Simulation summary

crystal & space group & theory & total magnetic moment per atom [μB per atom] \\
\hline
BiRuPb$_2$O$_6$ & Fm$\bar{3}$m & HSE03 & 0.30 \\